Ca2BiI (C2/c) was studied in r2SCAN+rVV10, where its enthalpy of formation equals -1.4 eV atom⁻¹.
Within r²SCAN, YRbO2 (R-3m, #166) is found to have an enthalpy of formation of -3.0 eV atom⁻¹.
TiLi4S4 (I-4, #82) (NM calculation) was studied in r2SCAN+rVV10, where its enthalpy of formation equals -1.4 eV atom⁻¹.
Within r2SCAN+D4, YBiO2Cl2 (Imma) is found to have an enthalpy of formation of -2.5 eV atom⁻¹.